First-principles data

a-In–Ga–Zn–O with cation ratio In:Ga:Zn = 3:2:1, O atom (bonded to 2 In and 2 Ga; 3.27 Å from the defect) at an O vacancy holding one H (charge +1; as H on metal; the missing O was bonded to 1 In, 1 Ga and 1 Zn; nearest metals Ga at 1.7 Å, In at 2.0 Å, Zn at 3.2 Å, Ga at 3.2 Å and In at 3.7 Å) by r2SCAN meta-GGA (remark: not checked against measurements; a learned potential made the glass; includes a lasting rearrangement of the glass; without the cell's charged background, about 0.2 eV higher per unit of positive charge; with the core hole its sign may differ) → initial-state contribution to the O 1s binding energy shift from the average over O atoms in the defect-free film 0.48 eV, initial-state chemical shift of the O 1s XPS binding energy from the same atom's defect-free value 0.17 eV
amorphous indium zinc oxide with an atomic In:Zn ratio of 1:3, O atom (bonded to 1 In and 2 Zn; 3.61 Å from the defect) at interstitial H (charge -1; as H on metal; nearest metals In at 1.8 Å, Zn at 2.5 Å, Zn at 2.6 Å, Zn at 2.7 Å and Zn at 3.2 Å) by r2SCAN meta-GGA (remark: not checked against measurements; a learned potential made the glass; usually not the lowest form at this charge; without the cell's charged background, about 0.2 eV higher per unit of positive charge; with the core hole its sign may differ) → initial-state contribution to the O 1s binding energy shift from the average over O atoms in the defect-free film -0.64 eV, initial-state chemical shift of the O 1s XPS binding energy from the same atom's defect-free value 0.09 eV
amorphous In-Ga-Zn oxide (In:Ga:Zn = 1:4:1), O atom (bonded to 2 In and 1 Ga; 3.32 Å from the defect) at interstitial H (charge -1; as a hydroxyl; nearest metals Ga at 2.4 Å, Ga at 2.6 Å, Zn at 2.7 Å, Ga at 2.8 Å and In at 3.0 Å) by r2SCAN meta-GGA (remark: not checked against measurements; a learned potential made the glass; it may ionize in a larger cell; metals trap two of the electrons, and in HSE06 such forms are almost never as stable as charge +1; without the cell's charged background, about 0.2 eV higher per unit of positive charge; with the core hole its sign may differ) → initial-state contribution to the O 1s binding energy shift from the average over O atoms in the defect-free film -0.55 eV, initial-state chemical shift of the O 1s XPS binding energy from the same atom's defect-free value -0.78 eV
a-In–Ga–Zn–O with cation ratio In:Ga:Zn = 4:2:3, O atom (of a hydroxyl; neighbours In at 2.15 Å (which has 5 O), In at 2.34 Å (6 O), In at 2.52 Å (5 O); H at 0.978 Å; 0.98 Å from the defect) at interstitial H (charge +1; as a hydroxyl; nearest metals In at 2.6 Å, In at 2.7 Å, In at 2.8 Å, In at 2.9 Å and Ga at 3.1 Å) by r2SCAN meta-GGA (remark: not checked against measurements; a learned potential made the glass; without the cell's charged background, about 0.2 eV higher per unit of positive charge; with the core hole its sign may differ) → initial-state contribution to the O 1s binding energy shift from the average over O atoms in the defect-free film 1.24 eV, initial-state chemical shift of the O 1s XPS binding energy from the same atom's defect-free value 1.56 eV
amorphous gallium zinc oxide with an atomic Ga:Zn ratio of 2:1, O atom (bonded to 2 Ga and 1 Zn; 2.72 Å from the defect) at interstitial H (charge +1; as a hydroxyl; nearest metals Ga at 2.4 Å, Zn at 2.4 Å, Ga at 2.6 Å, Ga at 3.1 Å and Ga at 3.3 Å) by r2SCAN meta-GGA (remark: not checked against measurements; a learned potential made the glass; without the cell's charged background, about 0.2 eV higher per unit of positive charge; with the core hole its sign may differ) → initial-state contribution to the O 1s binding energy shift from the average over O atoms in the defect-free film 0.14 eV, initial-state chemical shift of the O 1s XPS binding energy from the same atom's defect-free value 0.04 eV
a-In–Ga–Zn–O with cation ratio In:Ga:Zn = 1:3:6, O atom (bonded to 2 Ga and 2 Zn; to 1 Ga and 2 Zn without the defect; 2.69 Å from the defect) at an O vacancy (charge +2; the missing O was bonded to 1 Ga and 3 Zn; nearest metals Zn at 2.0 Å, Zn at 2.0 Å, Ga at 2.2 Å, Zn at 2.8 Å and Ga at 3.0 Å) by r2SCAN meta-GGA (remark: not checked against measurements; a learned potential made the glass; includes a lasting rearrangement of the glass; without the cell's charged background, about 0.2 eV higher per unit of positive charge; with the core hole its sign may differ) → initial-state contribution to the O 1s binding energy shift from the average over O atoms in the defect-free film 0.39 eV, initial-state chemical shift of the O 1s XPS binding energy from the same atom's defect-free value 0.82 eV
amorphous Ga-Zn oxide (Ga:Zn = 5:1), O atom (bonded to 3 Ga; 3.69 Å from the defect) at interstitial H (charge -1; as a hydroxyl; nearest metals Ga at 2.5 Å, Zn at 2.5 Å, Ga at 2.6 Å, Ga at 2.7 Å and Ga at 2.9 Å) by r2SCAN meta-GGA (remark: not checked against measurements; a learned potential made the glass; metals trap two of the electrons; without the cell's charged background, about 0.2 eV higher per unit of positive charge; with the core hole its sign may differ) → initial-state contribution to the O 1s binding energy shift from the average over O atoms in the defect-free film 0.24 eV, initial-state chemical shift of the O 1s XPS binding energy from the same atom's defect-free value -0.08 eV
amorphous indium zinc oxide with an atomic In:Zn ratio of 1:1, O atom (bonded to 2 In and 2 Zn; 3.16 Å from the defect) at interstitial H (charge -1; as a hydroxyl; nearest metals In at 2.2 Å, Zn at 2.3 Å, Zn at 2.3 Å, Zn at 2.5 Å and Zn at 2.8 Å) by r2SCAN meta-GGA (remark: not checked against measurements; a learned potential made the glass; it may ionize in a larger cell; metals trap two of the electrons, and in HSE06 such forms are almost never as stable as charge +1; without the cell's charged background, about 0.2 eV higher per unit of positive charge; with the core hole its sign may differ) → initial-state contribution to the O 1s binding energy shift from the average over O atoms in the defect-free film -0.07 eV, initial-state chemical shift of the O 1s XPS binding energy from the same atom's defect-free value 0.01 eV
a-In–Ga–Zn–O with cation ratio In:Ga:Zn = 2:3:1, O atom (bonded to 2 In, 1 Ga and 1 Zn; 3.22 Å from the defect) at an O vacancy holding one H (charge +1; as H on metal; the missing O was bonded to 1 In and 2 Ga; nearest metals Ga at 1.6 Å, In at 2.5 Å, Ga at 2.8 Å, Ga at 2.8 Å and In at 3.2 Å) by r2SCAN meta-GGA (remark: not checked against measurements; a learned potential made the glass; includes a lasting rearrangement of the glass; without the cell's charged background, about 0.2 eV higher per unit of positive charge; with the core hole its sign may differ) → initial-state contribution to the O 1s binding energy shift from the average over O atoms in the defect-free film 0.29 eV, initial-state chemical shift of the O 1s XPS binding energy from the same atom's defect-free value 0.06 eV
amorphous In-Zn oxide (In:Zn = 1:5), O atom (bonded to 4 Zn; 3.95 Å from the defect) at interstitial H (charge +1; as a hydroxyl; nearest metals Zn at 2.3 Å, Zn at 2.4 Å, Zn at 2.6 Å, Zn at 2.7 Å and Zn at 2.8 Å) by r2SCAN meta-GGA (remark: not checked against measurements; a learned potential made the glass; includes a lasting rearrangement of the glass; without the cell's charged background, about 0.2 eV higher per unit of positive charge; with the core hole its sign may differ) → initial-state contribution to the O 1s binding energy shift from the average over O atoms in the defect-free film 0.10 eV, initial-state chemical shift of the O 1s XPS binding energy from the same atom's defect-free value 0.01 eV
amorphous indium zinc oxide with an atomic In:Zn ratio of 2:1, O atom (neighbours Zn at 1.92 Å (which has 4 O), Zn at 2.02 Å (4 O), Zn at 2.05 Å (3 O), In at 2.23 Å (5 O); 2.67 Å from the defect) at interstitial H (charge -1; as H on metal; nearest metals Zn at 1.7 Å, In at 2.1 Å, In at 3.0 Å, Zn at 3.3 Å and In at 3.9 Å) by r2SCAN meta-GGA (remark: not checked against measurements; a learned potential made the glass; usually not the lowest form at this charge; without the cell's charged background, about 0.2 eV higher per unit of positive charge; with the core hole its sign may differ) → initial-state contribution to the O 1s binding energy shift from the average over O atoms in the defect-free film -0.42 eV, initial-state chemical shift of the O 1s XPS binding energy from the same atom's defect-free value -0.44 eV
amorphous InGaZnO4, O atom (bonded to 3 In and 1 Ga; 3.05 Å from the defect) at an O vacancy with one H 2.7 Å away (charge -1; as H on metal; the missing O was bonded to 1 In and 3 Zn; the metals nearest to the vacant site are In at 1.4 Å, Zn at 2.2 Å, Zn at 2.4 Å, Zn at 3.0 Å and In at 3.2 Å) by r2SCAN meta-GGA (remark: not checked against measurements; a learned potential made the glass; metals trap two of the electrons, and in HSE06 such forms are almost never as stable as charge +1; includes a lasting rearrangement of the glass; without the cell's charged background, about 0.2 eV higher per unit of positive charge; with the core hole its sign may differ) → initial-state contribution to the O 1s binding energy shift from the average over O atoms in the defect-free film -0.22 eV, initial-state chemical shift of the O 1s XPS binding energy from the same atom's defect-free value -0.01 eV